Q: What does HSE06 on r2SCAN geometries give for an O atom (bonded to 4 In; 3.52 Å from the defect) at interstitial H (charge +1; as a hydroxyl; nearest metals Zn at 2.6 Å, In at 2.7 Å, In at 2.8 Å, Ga at 3.2 Å and Ga at 3.2 Å) in amorphous InGaZnO4 of low density (5.53 g/cm³) (remark: such values missed their lab check; a learned potential made the glass; includes a lasting rearrangement of the glass; the sign means little, as η is near 1)?
A: The ¹⁷O C_Q is -0.63 MHz.

Q: What does r²SCAN give for an O atom (bonded to 3 In and 1 Zn at 1.99 to 2.17 Å) in amorphous In-Zn mixed oxide with a molar In-to-Zn ratio of 2:1 (defect-free, quenched sample 1) (remark: such values missed their lab check; a learned potential made the glass)?
A: The ¹⁷O C_Q is 1.30 MHz and the asymmetry parameter η of the electric field gradient tensor is 0.75.

Q: What does ωB97M-V//ωB97X-D3(BJ) give for the gas-phase dissociation ZnH(NMe2)⁺ → Zn(NMe2) + H⁺ (remark: not checked against measurements)?
A: The 0 K dissociation energy is 9.43 eV.

Task: estimate the r2SCAN+rVV10 result for a hexagonal wurtzite GaN(0001) slab between the Si-terminated (111) surfaces of two NiSi2 electrodes shorted together (8 cation planes thick, fluorite-type NiSi2 strained to fit the film, abrupt single-domain model) (remark: not checked against measurements).
Answer: min. principal electrode strain for lattice matching to the film (tensile > 0) -3.3 % and principal strain ε_max of the electrode constrained to the film lattice (negative if compressive) -3.3 %

Q: What does r2SCAN with semicore states give for an O atom (bonded to 1 Ga and 2 Zn at 1.81 to 1.99 Å) in amorphous Ga-Zn oxide (Ga:Zn = 1:5) (defect-free, quenched sample 2) (remark: such values missed their lab check; a learned potential made the glass)?
A: The ¹⁷O C_Q is 3.45 MHz.

Task: estimate the LDA result for monoclinic (P21/c) ZrO2 with Se on 1.56% of the anion sites (stress-free, Zr32O63Se cell) (remark: not checked against measurements).
Answer: mean electronic dielectric constant 5.50

Q: What does r2SCAN+rVV10 give for Hf0.5Zr0.5O2 (polar orthorhombic, Pca2_1) co-doped with Al on 6.25% and Ce on 3.12% of cation sites, with charge-compensating vacancies on 1.56% of the O sublattice (stress-free, one quasi-random Zr15Hf14Al2CeO63 cell, uniform polarization reversal with oxygen crossing the cation planes, through Pbcm) (remark: this method missed its lab check; real films switch at far lower fields)?
A: The forward intrinsic coercive field (maximum-slope estimate from the switching path) is 14.3 MV/cm and the Ec,int from the path's maximum slope, backward direction is 15.2 MV/cm.

Q: What does B3LYP-D4/C-PCM give for the first intermediate in the aqueous cleavage of the Si-C bond of SiF3-CH3 (a cluster model of a low-k organosilicate) by HF2⁻ (3 further explicit waters, etchant at 1 mol/L, associative path; at this point: adduct)?
A: The Si-C bond distance (bond to the leaving group) is 1.858 Å.

Q: What does r2SCAN+rVV10 give for a single Mo adatom on Co(0001) with a quarter monolayer of S (remark: not checked against measurements; the added element's arrangement is assumed)?
A: The minimum activation energy for surface diffusion by hopping is 0.935 eV.

Task: estimate the optB88-vdW//r2SCAN+rVV10 result for the reaction Mo(CO)6 → Mo(CO)5* + CO* at a full inhibitor layer of (dimethylamino)trimethylsilane (bound by SiMe3(NMe2) → SiC5H14N* + ½ H2; 2.0 per nm²), less one molecule per cell, on clean (110) facet of Mo (1.54 nm² cell) (remark: not checked against measurements; from a constrained structure, not a true saddle).
Answer: transition-state energy relative to the separated reactants -5.19 eV and change in transition-state energy on inhibition, inhibited minus uninhibited, most favourable site on each surface -0.87 eV

Q: What does LAK + defect scattering theory give for substitutional S in Cu (copper) (Fm-3m, #225)?
A: The residual resistivity increase per at.% of defects, dilute limit is 9.30 μΩ cm per at.%.

Task: estimate the LAK on r2SCAN geometries result for an In atom (bonded to 5 O and 1 H; to 6 O without the defect; 2.00 Å from the defect) at interstitial H (charge -1; as H on metal; nearest metals Ga at 1.7 Å, In at 2.0 Å, Ga at 2.7 Å, In at 3.3 Å and In at 3.3 Å) in amorphous In-Ga oxide (In:Ga = 1:1) (remark: such values missed their lab check, which had only other elements; a learned potential made the glass; usually not the lowest form at this charge).
Answer: ¹¹⁵In NMR quadrupolar coupling parameter C_Q -333 MHz

Q: What does PBEsol on r2SCAN+rVV10 geometries give for a free-standing rock-salt (Fm-3m) MgO(110) slab with 12 cation layers (bare) (remark: not checked against measurements)?
A: The γ_surf (mean of both faces) is 2.37 J m-2, the energy relative to the bulk rock salt (Fm-3m) phase is 305.1 meV per cation and the size of the vacuum-level shift from one face to the other is 0.00 eV.

Task: estimate the r2SCAN+rVV10 result for one Sr atom on defect-free freestanding single-layer 1H-MoS2 (where it lands) (remark: the spin state depends on the k-mesh).
Answer: Hirshfeld atomic spin moment, Sr 0.02 μB and net spin moment 2 μB

Q: What does PBE0-D3(BJ)//ωB97X-D3(BJ) give for gas-phase AlCl⁺ production via e⁻ + AlCl(SH) → AlCl⁺ + SH + 2e⁻ (remark: not checked against measurements)?
A: The 0 K thermochemical threshold energy is 11.28 eV.

Task: estimate the r2SCAN on r2SCAN+rVV10 geometries result for the adsorbed product of the step N-H* + HfCl4 → N-HfCl3* + HCl on aminated m-HfO2(001) surface with bridging NH2 and bridging OH coverages of 3.8 and 3.8 nm⁻², respectively (coverage 0.95 per nm²) (remark: the surface is metastable, as it has a lower form; the product may have lower forms).
Answer: adsorption-induced vacuum level shift ΔE_vac (relative to the surface without adsorbate) 1.44 eV